Simulation summary

Q: What does PBEsol ΔSCF on r²SCAN geometries give for Si on Ga's site next to interstitial H in zinc-blende GaAs (F-43m) (charge 0, atom: As with 1 Si at 2.39 Å and 3 Ga at 2.46 to 2.47 Å, 2.4 Å from the defect) (remark: such values missed their lab check; one k-point can split like atoms by about 0.3 eV)?
A: The As 3d core-level shift relative to the perfect crystal is 0.13 eV.